Computed values

wurtzite AlN, point defect Al_N, at the defect's most favorable μ limit by r2SCAN with HSE06 band edges → charge-state +4 formation energy (EF at the VB maximum) -3.09 eV, charge-state +3 formation energy (EF at the VB maximum) -0.29 eV, charge-state +1 formation energy (EF at the VB maximum) 5.25 eV, charge-state 0 formation energy (EF at the VB maximum) 8.95 eV, charge-state -1 formation energy (EF at the VB maximum) 13.11 eV, charge-state -2 formation energy (EF at the VB maximum) 17.91 eV
Ca3Al2P4 in C2/c, Si on Al's site, in the growth that favours it most by r2SCAN with HSE06 band edges (remark: further charges may be stable) → charge-state +1 formation energy (EF at the VB maximum) -0.40 eV, charge-state -1 formation energy (EF at the VB maximum) 3.25 eV
cubic ordered Cd0.125Zn0.875Se in F-43m, point defect Al_Zn, at (0.0, 0.25, 0.25), Wyckoff 24g, synthesis conditions most conducive to this defect by r2SCAN with HSE06 band edges (remark: further charges may be stable) → charge-state +1 formation energy (EF at the VB maximum) -1.40 eV, charge-state 0 formation energy (EF at the VB maximum) 0.79 eV
triclinic ordered RbSbSe1.5S0.5 in P1, point defect Sn_Sb, Wyckoff position 1a at (0.73, 0.26, 0.47), chemical potentials most favourable to the defect by r2SCAN+rVV10 with HSE06 band edges → charge-state +1 formation energy (EF at the VB maximum) -0.24 eV, charge-state 0 formation energy (EF at the VB maximum) 0.39 eV, charge-state -1 formation energy (EF at the VB maximum) 1.43 eV
1T-TiS2 in P-3m1, point defect V_Ti, at the defect's most favorable μ limit by r2SCAN+rVV10 with HSE06 band edges → charge-state +2 formation energy (EF at the VB maximum) 2.12 eV, charge-state +1 formation energy (EF at the VB maximum) 2.67 eV, charge-state 0 formation energy (EF at the VB maximum) 2.01 eV, charge-state -1 formation energy (EF at the VB maximum) 2.90 eV, charge-state -3 formation energy (EF at the VB maximum) 4.25 eV
β-K2SO4-type Ba2SiO4, point defect O_i, at the defect's most favorable μ limit by r2SCAN with HSE06 band edges (remark: further charges may be stable) → charge-state +1 formation energy (EF at the VB maximum) 1.18 eV, charge-state 0 formation energy (EF at the VB maximum) 2.30 eV, charge-state -1 formation energy (EF at the VB maximum) 5.28 eV, charge-state -2 formation energy (EF at the VB maximum) 8.21 eV
orthorhombic K2LiInAs2 in Cmce, point defect V_Li, at the defect's most favorable μ limit by r2SCAN+rVV10 with HSE06 band edges → charge-state 0 formation energy (EF at the VB maximum) 1.07 eV, charge-state -1 formation energy (EF at the VB maximum) 1.14 eV
tungstenite (WS2) in P6_3/mmc, point defect C_S, at the defect's most favorable μ limit by r2SCAN+rVV10 with HSE06 band edges (remark: further charges may be stable) → charge-state 0 formation energy (EF at the VB maximum) 2.63 eV, charge-state -1 formation energy (EF at the VB maximum) 3.29 eV, charge-state -2 formation energy (EF at the VB maximum) 5.36 eV